Relaxed structures from a DFT study of Ti(OiPr)4 adsorbed on bare GaN(10-10)

They can include metastable forms and reference structures, such as a clean host or a free molecule. Learned potentials proposed many of the starting structures, and made any amorphous part.

A slab (C12Ga88H28N88O4Ti), relaxed in r2SCAN+rVV10 with the first 88 atoms held:
221
Lattice="14.069 0 0 -4.8031 12.853 0 0 0 33" pbc="T T F"
N 3.445 1.013 5
N 9.403 2.182 5
N 1.293 3.35 5
N 7.251 4.519 5
N -0.86 5.687 5
N 5.099 6.856 5
N 11.057 8.024 5
N 2.946 9.193 5
N 8.905 10.361 5
N 0.794 11.529 5
N 6.753 12.698 5
Ga 12.874 1.059 5.248
Ga 4.763 2.227 5.248
Ga 10.721 3.396 5.248
Ga 2.611 4.564 5.248
Ga 8.569 5.732 5.248
Ga 0.458 6.901 5.248
Ga 6.417 8.069 5.248
Ga -1.694 9.238 5.248
Ga 4.264 10.406 5.248
Ga -3.846 11.575 5.248
Ga 2.112 12.743 5.248
Ga 10.024 0.594 5.796
Ga 1.913 1.762 5.796
Ga 7.872 2.93 5.796
Ga -0.239 4.099 5.796
Ga 5.719 5.267 5.796
Ga -2.392 6.436 5.796
Ga 3.567 7.604 5.796
Ga 9.525 8.773 5.796
Ga 1.415 9.941 5.796
Ga 7.373 11.11 5.796
Ga -0.738 12.278 5.796
N 0.483 0.445 5.881
N 6.441 1.613 5.881
N 12.4 2.782 5.881
N 4.289 3.95 5.881
N 10.247 5.119 5.881
N 2.137 6.287 5.881
N 8.095 7.455 5.881
N -0.016 8.624 5.881
N 5.943 9.793 5.881
N -2.168 10.961 5.881
N 3.791 12.129 5.881
N 10.475 1.009 7.729
N 2.364 2.178 7.729
N 8.323 3.346 7.729
N 0.212 4.514 7.729
N 6.17 5.683 7.729
N -1.94 6.851 7.729
N 4.018 8.02 7.729
N 9.976 9.188 7.729
N 1.866 10.357 7.729
N 7.824 11.525 7.729
N -0.287 12.694 7.729
Ga 5.942 1.153 7.779
Ga 11.9 2.322 7.779
Ga 3.789 3.49 7.779
Ga 9.748 4.659 7.779
Ga 1.637 5.827 7.779
Ga 7.595 6.995 7.779
Ga -0.515 8.164 7.779
Ga 5.443 9.332 7.779
Ga -2.667 10.501 7.779
Ga 3.291 11.669 7.779
Ga 9.249 12.838 7.779
N 7.502 0.431 8.649
Ga 2.98 0.585 8.622
N 13.46 1.599 8.649
Ga 8.939 1.754 8.622
N 5.35 2.768 8.649
Ga 0.828 2.922 8.622
N 11.308 3.936 8.649
Ga 6.787 4.091 8.622
N 3.197 5.104 8.649
Ga -1.324 5.259 8.622
N 9.156 6.273 8.649
Ga 4.634 6.428 8.622
N 1.045 7.441 8.649
Ga 10.592 7.596 8.622
N 7.003 8.61 8.649
Ga 2.482 8.765 8.622
N -1.107 9.778 8.649
Ga 8.44 9.933 8.622
N 4.851 10.947 8.649
Ga 0.33 11.101 8.622
N -3.26 12.115 8.649
Ga 6.288 12.27 8.622
Ga 7.036 0.005 10.511
N 3.444 1.012 10.481
Ga 12.994 1.17 10.509
N 9.396 2.187 10.484
Ga 4.883 2.336 10.508
N 1.291 3.352 10.482
Ga 10.835 3.503 10.504
N 7.252 4.518 10.474
Ga 2.732 4.672 10.508
N -0.863 5.691 10.479
Ga 8.68 5.835 10.493
N 5.106 6.85 10.48
Ga 0.577 7.009 10.504
N 11.06 8.03 10.475
Ga 6.537 8.175 10.506
N 2.951 9.194 10.481
Ga -1.575 9.352 10.505
N 8.911 10.354 10.488
Ga 4.387 10.518 10.509
N 0.796 11.532 10.481
Ga -3.727 11.685 10.511
N 6.754 12.699 10.484
Ga 9.994 0.575 11.35
Ga -0.269 4.079 11.347
Ga 3.545 7.575 11.342
Ga 1.392 9.92 11.345
Ga 7.351 11.084 11.349
N 0.459 0.425 11.408
N 6.415 1.59 11.401
Ga 1.888 1.739 11.352
N 12.374 2.764 11.402
Ga 7.827 2.914 11.375
N 4.263 3.925 11.394
N 10.22 5.111 11.396
Ga 5.697 5.224 11.368
N 2.115 6.268 11.397
Ga 11.649 6.427 11.357
N 8.087 7.428 11.403
N -0.035 8.608 11.393
Ga 9.518 8.742 11.373
N 5.925 9.77 11.402
N -2.19 10.941 11.409
N 3.771 12.108 11.407
Ga -0.762 12.257 11.354
N 2.393 2.2 13.248
N 8.331 3.367 13.236
N 0.231 4.535 13.249
N 6.183 5.689 13.223
N -1.932 6.868 13.22
N 4.037 8.039 13.245
N 1.884 10.379 13.248
Ga 0.008 0.011 13.341
N 10.498 1.029 13.252
Ga 5.969 1.215 13.341
Ga 11.926 2.35 13.329
Ga 3.851 3.51 13.33
Ga 9.774 4.643 13.266
Ga 1.668 5.846 13.324
Ga 7.58 7.011 13.272
Ga -0.493 8.184 13.304
N 9.998 9.178 13.265
Ga 5.467 9.353 13.327
Ga -2.651 10.519 13.336
N 7.846 11.539 13.255
Ga 3.315 11.7 13.34
N -0.26 12.718 13.252
Ga 2.862 0.475 13.877
Ga 8.814 1.658 13.876
Ga 0.714 2.813 13.873
Ga -1.444 5.163 13.875
Ga 4.519 6.307 13.861
Ga 2.358 8.652 13.865
Ga 8.325 9.813 13.876
Ga 0.202 10.99 13.872
Ga 6.164 12.158 13.876
N 7.5 0.436 14.138
N 13.457 1.605 14.14
N 5.369 2.791 14.149
N 11.3 3.948 14.122
Ga 6.735 4.051 14.129
N 3.195 5.098 14.126
N 1.039 7.439 14.119
Ga 10.567 7.538 14.08
N 7.004 8.591 14.119
N -1.113 9.766 14.136
N 4.85 10.939 14.141
N -3.261 12.112 14.14
N 9.123 6.242 14.161
O 7.429 4.758 15.804
H -0.653 6.738 15.763
O 10.627 7.364 15.956
Ti 8.992 6.038 16.147
H 4.737 4.396 16.262
H 6.233 2.357 16.418
H 11.457 2.864 16.462
H 6.513 8.337 16.518
H -1.92 8.615 16.498
H 8.758 9.561 16.456
H -1.717 5.589 16.661
C -1.252 6.578 16.667
H 5.342 5.968 16.843
C -2.326 7.65 16.824
C 6.759 4.356 17.032
C 5.34 4.889 17.028
H 7.851 2.5 17.137
O 9.903 4.86 17.128
O 8.059 7.181 17.147
H 9.998 2.148 17.171
C 6.82 2.85 17.196
H 7.397 10.455 17.179
C 7.228 8.314 17.348
C 8.055 9.59 17.295
C 10.915 2.702 17.395
H -0.539 6.614 17.494
H 7.315 4.831 17.848
C 10.578 4.032 18.049
H 4.864 4.715 17.997
H 11.524 2.093 18.067
H 6.418 2.564 18.171
H 8.644 9.724 18.204
H 11.519 4.54 18.307
C -2.814 7.761 18.254
H 10.475 8.516 18.336
H 10.849 6.809 18.603
H 5.907 7.262 18.7
C 6.511 8.17 18.679
H 5.854 9.026 18.845
H -1.986 8.045 18.907
H 8.829 3.343 19.112
C 9.754 3.883 19.318
H 7.236 8.123 19.494
H 9.503 4.862 19.729
H 10.318 3.326 20.069

A slab (C12Ga88H28N88O4Ti), relaxed in r2SCAN+rVV10 with the first 88 atoms held:
221
Lattice="14.069 0 0 -4.8031 12.853 0 0 0 33" pbc="T T F"
N 3.445 1.013 5
N 9.403 2.182 5
N 1.293 3.35 5
N 7.251 4.519 5
N -0.86 5.687 5
N 5.099 6.856 5
N 11.057 8.024 5
N 2.946 9.193 5
N 8.905 10.361 5
N 0.794 11.529 5
N 6.753 12.698 5
Ga 12.874 1.059 5.248
Ga 4.763 2.227 5.248
Ga 10.721 3.396 5.248
Ga 2.611 4.564 5.248
Ga 8.569 5.732 5.248
Ga 0.458 6.901 5.248
Ga 6.417 8.069 5.248
Ga -1.694 9.238 5.248
Ga 4.264 10.406 5.248
Ga -3.846 11.575 5.248
Ga 2.112 12.743 5.248
Ga 10.024 0.594 5.796
Ga 1.913 1.762 5.796
Ga 7.872 2.93 5.796
Ga -0.239 4.099 5.796
Ga 5.719 5.267 5.796
Ga -2.392 6.436 5.796
Ga 3.567 7.604 5.796
Ga 9.525 8.773 5.796
Ga 1.415 9.941 5.796
Ga 7.373 11.11 5.796
Ga -0.738 12.278 5.796
N 0.483 0.445 5.881
N 6.441 1.613 5.881
N 12.4 2.782 5.881
N 4.289 3.95 5.881
N 10.247 5.119 5.881
N 2.137 6.287 5.881
N 8.095 7.455 5.881
N -0.016 8.624 5.881
N 5.943 9.793 5.881
N -2.168 10.961 5.881
N 3.791 12.129 5.881
N 10.475 1.009 7.729
N 2.364 2.178 7.729
N 8.323 3.346 7.729
N 0.212 4.514 7.729
N 6.17 5.683 7.729
N -1.94 6.851 7.729
N 4.018 8.02 7.729
N 9.976 9.188 7.729
N 1.866 10.357 7.729
N 7.824 11.525 7.729
N -0.287 12.694 7.729
Ga 5.942 1.153 7.779
Ga 11.9 2.322 7.779
Ga 3.789 3.49 7.779
Ga 9.748 4.659 7.779
Ga 1.637 5.827 7.779
Ga 7.595 6.995 7.779
Ga -0.515 8.164 7.779
Ga 5.443 9.332 7.779
Ga -2.667 10.501 7.779
Ga 3.291 11.669 7.779
Ga 9.249 12.838 7.779
N 7.502 0.431 8.649
Ga 2.98 0.585 8.622
N 13.46 1.599 8.649
Ga 8.939 1.754 8.622
N 5.35 2.768 8.649
Ga 0.828 2.922 8.622
N 11.308 3.936 8.649
Ga 6.787 4.091 8.622
N 3.197 5.104 8.649
Ga -1.324 5.259 8.622
N 9.156 6.273 8.649
Ga 4.634 6.428 8.622
N 1.045 7.441 8.649
Ga 10.592 7.596 8.622
N 7.003 8.61 8.649
Ga 2.482 8.765 8.622
N -1.107 9.778 8.649
Ga 8.44 9.933 8.622
N 4.851 10.947 8.649
Ga 0.33 11.101 8.622
N -3.26 12.115 8.649
Ga 6.288 12.27 8.622
N 3.449 1.015 10.48
Ga 12.992 1.174 10.505
N 9.41 2.174 10.49
Ga 4.884 2.34 10.508
N 1.294 3.353 10.481
Ga 10.841 3.506 10.511
N 7.253 4.52 10.484
Ga 2.731 4.679 10.512
N -0.86 5.686 10.481
Ga 8.69 5.844 10.51
N 5.092 6.861 10.483
Ga 0.579 7.01 10.508
N 11.055 8.026 10.482
Ga 6.531 8.176 10.502
N 2.947 9.192 10.475
Ga -1.571 9.346 10.508
N 8.903 10.364 10.478
Ga 4.375 10.51 10.493
N 0.802 11.523 10.481
Ga -3.727 11.683 10.504
N 6.755 12.705 10.474
Ga 2.232 12.849 10.507
Ga 1.89 1.741 11.345
Ga 5.69 5.248 11.349
Ga 9.496 8.753 11.347
Ga -0.759 12.249 11.342
N 0.464 0.429 11.393
Ga 10.016 0.562 11.375
N 6.422 1.593 11.399
N 12.377 2.761 11.41
Ga 7.849 2.904 11.35
N 4.268 3.93 11.407
Ga -0.264 4.078 11.354
N 10.224 5.1 11.409
N 2.109 6.264 11.402
Ga 11.653 6.414 11.352
N 8.069 7.439 11.403
Ga 3.522 7.586 11.373
N -0.041 8.599 11.396
N 5.918 9.785 11.391
Ga 1.394 9.899 11.372
N -2.19 10.942 11.396
Ga 7.346 11.101 11.354
N 3.782 12.102 11.405
N 2.382 2.199 13.248
N -1.911 6.874 13.249
N 4.028 8.039 13.232
N 9.994 9.209 13.248
N 1.88 10.36 13.231
N 7.835 11.541 13.213
N -0.27 12.713 13.244
Ga 0.006 0.005 13.303
N 10.499 0.997 13.272
Ga 5.963 1.175 13.324
Ga 11.916 2.341 13.338
N 8.346 3.36 13.257
Ga 3.812 3.522 13.34
N 0.239 4.54 13.253
Ga 9.772 4.685 13.342
N 6.194 5.703 13.252
Ga 1.664 5.89 13.343
Ga 7.62 7.025 13.33
Ga -0.452 8.186 13.333
Ga 5.47 9.316 13.255
Ga -2.636 10.521 13.323
Ga 3.272 11.689 13.28
Ga 2.855 0.472 13.865
Ga 8.822 1.63 13.875
Ga 0.7 2.811 13.872
Ga 6.663 3.978 13.875
Ga -1.443 5.149 13.877
Ga 4.51 6.33 13.875
Ga 10.479 7.487 13.872
Ga 8.32 9.837 13.876
Ga 0.216 10.984 13.865
N 7.496 0.417 14.114
N 13.455 1.586 14.138
N 5.347 2.761 14.139
N 11.306 3.934 14.142
N 3.195 5.111 14.139
N 9.152 6.28 14.141
N 6.99 8.624 14.127
Ga 2.435 8.72 14.13
N -1.111 9.774 14.126
N 4.823 10.914 14.15
N -3.267 12.112 14.122
Ga 6.265 12.205 14.075
N 1.065 7.465 14.153
H 9.167 11.191 15.715
O 3.174 9.387 15.81
O 6.398 11.959 15.949
Ti 4.718 10.682 16.132
H 0.444 9.23 16.229
H 12.814 0.278 16.404
H 8.15 1.761 16.425
H 6.981 7.561 16.362
H 1.794 7.11 16.47
H 8.042 10.104 16.63
C 8.562 11.065 16.623
H 1.165 10.785 16.737
H 9.857 1.34 16.752
C 7.556 12.204 16.774
C 2.447 9.083 17.035
C 1.073 9.722 16.975
O 3.765 11.936 16.956
H 5.515 6.872 17.089
C 8.867 1.464 17.196
H 6.321 0.422 17.333
H 3.387 7.152 17.25
C 6.473 7.356 17.305
C 2.386 7.585 17.255
O 5.565 9.587 17.265
H 9.286 11.067 17.442
C 8.389 0.17 17.842
H 3.02 9.545 17.846
H 8.921 2.264 17.938
H 7.075 6.666 17.9
H 0.569 9.637 17.942
C 6.244 8.649 18.071
C 6.923 0.253 18.229
H 1.926 7.37 18.223
C 7.124 12.393 18.215
H 11.243 0.384 18.305
H 7.223 9.086 18.318
H 6.626 11.496 18.59
H 1.791 12.186 18.712
H 4.189 12.821 18.738
H 7.995 12.595 18.841
H 6.762 1.085 18.917
H 4.501 7.99 19.161
C 5.471 8.446 19.365
H 5.31 9.4 19.87
H 6.026 7.787 20.036

A slab (C12Ga88H28N88O4Ti), relaxed in r2SCAN+rVV10 with the first 88 atoms held:
221
Lattice="14.069 0 0 -4.8031 12.853 0 0 0 33" pbc="T T F"
N 3.445 1.013 5
N 9.403 2.182 5
N 1.293 3.35 5
N 7.251 4.519 5
N -0.86 5.687 5
N 5.099 6.856 5
N 11.057 8.024 5
N 2.946 9.193 5
N 8.905 10.361 5
N 0.794 11.529 5
N 6.753 12.698 5
Ga 12.874 1.059 5.248
Ga 4.763 2.227 5.248
Ga 10.721 3.396 5.248
Ga 2.611 4.564 5.248
Ga 8.569 5.732 5.248
Ga 0.458 6.901 5.248
Ga 6.417 8.069 5.248
Ga -1.694 9.238 5.248
Ga 4.264 10.406 5.248
Ga -3.846 11.575 5.248
Ga 2.112 12.743 5.248
Ga 10.024 0.594 5.796
Ga 1.913 1.762 5.796
Ga 7.872 2.93 5.796
Ga -0.239 4.099 5.796
Ga 5.719 5.267 5.796
Ga -2.392 6.436 5.796
Ga 3.567 7.604 5.796
Ga 9.525 8.773 5.796
Ga 1.415 9.941 5.796
Ga 7.373 11.11 5.796
Ga -0.738 12.278 5.796
N 0.483 0.445 5.881
N 6.441 1.613 5.881
N 12.4 2.782 5.881
N 4.289 3.95 5.881
N 10.247 5.119 5.881
N 2.137 6.287 5.881
N 8.095 7.455 5.881
N -0.016 8.624 5.881
N 5.943 9.793 5.881
N -2.168 10.961 5.881
N 3.791 12.129 5.881
N 10.475 1.009 7.729
N 2.364 2.178 7.729
N 8.323 3.346 7.729
N 0.212 4.514 7.729
N 6.17 5.683 7.729
N -1.94 6.851 7.729
N 4.018 8.02 7.729
N 9.976 9.188 7.729
N 1.866 10.357 7.729
N 7.824 11.525 7.729
N -0.287 12.694 7.729
Ga 5.942 1.153 7.779
Ga 11.9 2.322 7.779
Ga 3.789 3.49 7.779
Ga 9.748 4.659 7.779
Ga 1.637 5.827 7.779
Ga 7.595 6.995 7.779
Ga -0.515 8.164 7.779
Ga 5.443 9.332 7.779
Ga -2.667 10.501 7.779
Ga 3.291 11.669 7.779
Ga 9.249 12.838 7.779
N 7.502 0.431 8.649
Ga 2.98 0.585 8.622
N 13.46 1.599 8.649
Ga 8.939 1.754 8.622
N 5.35 2.768 8.649
Ga 0.828 2.922 8.622
N 11.308 3.936 8.649
Ga 6.787 4.091 8.622
N 3.197 5.104 8.649
Ga -1.324 5.259 8.622
N 9.156 6.273 8.649
Ga 4.634 6.428 8.622
N 1.045 7.441 8.649
Ga 10.592 7.596 8.622
N 7.003 8.61 8.649
Ga 2.482 8.765 8.622
N -1.107 9.778 8.649
Ga 8.44 9.933 8.622
N 4.851 10.947 8.649
Ga 0.33 11.101 8.622
N -3.26 12.115 8.649
Ga 6.288 12.27 8.622
Ga 7.034 0.005 10.505
N 3.451 1.006 10.49
Ga 12.996 1.171 10.509
N 9.404 2.183 10.481
Ga 4.88 2.338 10.509
N 1.295 3.35 10.484
Ga 10.842 3.509 10.512
N 7.25 4.519 10.48
Ga 2.731 4.675 10.51
N -0.864 5.691 10.481
Ga 8.69 5.841 10.508
N 5.098 6.857 10.481
Ga 0.573 7.009 10.503
N 11.058 8.023 10.474
Ga 6.54 8.178 10.509
N 2.94 9.197 10.482
Ga -1.585 9.342 10.494
N 8.912 10.354 10.481
Ga 4.383 10.514 10.504
N 0.796 11.537 10.476
Ga -3.727 11.681 10.507
N 6.757 12.7 10.48
Ga 10 0.57 11.345
Ga -0.267 4.079 11.349
Ga 3.537 7.583 11.344
Ga 7.351 11.081 11.342
N 0.465 0.422 11.403
N 6.417 1.594 11.405
Ga 1.891 1.735 11.352
N 12.38 2.761 11.406
Ga 7.847 2.91 11.352
N 4.266 3.932 11.409
N 10.22 5.095 11.401
Ga 5.695 5.245 11.352
N 2.111 6.27 11.403
Ga 11.634 6.415 11.369
N 8.071 7.429 11.396
N -0.043 8.618 11.394
Ga 9.505 8.729 11.37
N 5.92 9.774 11.395
Ga 1.384 9.936 11.361
N -2.177 10.934 11.406
N 3.769 12.111 11.393
Ga -0.747 12.247 11.378
N 10.497 1.028 13.245
N 8.349 3.375 13.248
N 6.2 5.705 13.249
N -1.927 6.864 13.225
N 4.036 8.04 13.244
N 9.991 9.193 13.229
N 1.863 10.381 13.234
N 7.842 11.546 13.245
Ga 0.007 0.007 13.33
Ga 5.957 1.172 13.327
N 2.388 2.192 13.258
Ga 11.924 2.351 13.338
Ga 3.815 3.516 13.342
N 0.236 4.534 13.252
Ga 9.774 4.722 13.344
Ga 1.664 5.854 13.332
Ga 7.661 7.015 13.335
Ga -0.494 8.147 13.257
Ga 5.472 9.353 13.322
Ga -2.686 10.521 13.279
Ga 3.311 11.688 13.307
N -0.266 12.68 13.273
Ga 2.865 0.466 13.882
Ga 8.818 1.649 13.864
Ga 0.705 2.81 13.879
Ga 6.668 3.98 13.876
Ga -1.451 5.156 13.874
Ga 4.522 6.319 13.872
Ga 2.363 8.673 13.86
Ga 8.326 9.815 13.857
Ga 6.161 12.154 13.867
N 7.502 0.428 14.119
N 13.458 1.593 14.14
N 5.349 2.762 14.14
N 11.304 3.937 14.136
N 3.196 5.111 14.144
N 1.038 7.46 14.113
Ga 10.551 7.548 14.118
N 6.999 8.606 14.117
N 4.84 10.942 14.123
Ga 0.286 11.039 14.103
N -3.26 12.102 14.126
N 9.179 6.297 14.155
N -1.156 9.731 14.163
O -2.828 8.126 15.844
O 0.309 10.795 15.97
H 0.013 6.02 16.081
H 8.459 8.351 16.11
Ti -1.296 9.471 16.148
H 2.979 11.406 16.125
H 6.133 0.466 16.221
H 10.039 6.656 16.619
H 1.603 7.781 16.722
H -4.015 12.502 16.786
C 10.351 7.665 16.913
H 9.42 9.608 16.936
H 2.594 9.874 16.944
C 9.122 8.556 16.953
C 2.494 10.962 16.996
C 5.646 0.014 17.089
H 4.583 0.265 17.075
C 0.394 6.072 17.104
O -0.297 8.374 17.137
O -2.244 10.623 17.118
C 1.034 11.363 17.072
H 1.269 5.422 17.166
H 2.242 0.446 17.39
C 0.788 7.509 17.405
C -3.392 12.647 17.669
H -0.367 5.712 17.798
H 8.543 8.377 17.862
H 3.03 11.305 17.885
H 6.088 0.448 17.989
H 0.585 10.922 17.97
H -2.139 6.941 18.199
C -2.865 11.317 18.18
C 11.053 7.58 18.252
H 0.829 0.293 18.447
H -3.716 10.703 18.51
H -2.703 8.56 18.616
C 1.226 7.704 18.846
H 10.356 7.154 18.977
H 1.515 8.741 19.023
H 2.08 7.062 19.073
H -1.08 12.132 19.079
C -1.905 11.472 19.348
H 0.41 7.449 19.525
H -1.497 10.504 19.644
H -2.426 11.904 20.205

The free adsorbate (C12H28O4Ti), relaxed in r2SCAN+rVV10:
45
C12H28O4Ti
Ti 0.061 0.124 -0.123
C 1.095 -2.273 2.951
C 1.689 -1.838 1.622
C 1.621 -2.938 0.575
O 1.014 -0.683 1.173
H 1.139 -1.458 3.673
H 0.05 -2.558 2.815
H 1.639 -3.129 3.355
H 2.74 -1.556 1.777
H 0.582 -3.231 0.408
H 2.035 -2.595 -0.374
H 2.182 -3.816 0.902
C -3.291 -1.024 -0.944
C -2.048 -1.896 -1.017
C -2.052 -2.808 -2.231
O -0.892 -1.083 -1.068
H -3.249 -0.372 -0.07
H -3.359 -0.401 -1.839
H -4.191 -1.638 -0.879
H -1.994 -2.513 -0.108
H -1.139 -3.404 -2.262
H -2.909 -3.483 -2.202
H -2.106 -2.212 -3.144
C 3.461 0.295 -1.484
C 2.492 1.458 -1.351
C 2.802 2.324 -0.14
O 1.167 0.968 -1.277
H 4.482 0.654 -1.623
H 3.429 -0.316 -0.578
H 3.191 -0.331 -2.335
H 2.547 2.075 -2.259
H 2.74 1.722 0.771
H 2.089 3.145 -0.062
H 3.808 2.743 -0.21
C -1.057 3.599 -0.014
C -1.905 2.402 0.38
C -2.766 2.681 1.6
O -1.075 1.292 0.663
H -1.688 4.453 -0.265
H -0.435 3.358 -0.878
H -0.405 3.88 0.816
H -2.559 2.135 -0.464
H -3.45 3.511 1.407
H -3.353 1.801 1.864
H -2.133 2.94 2.45
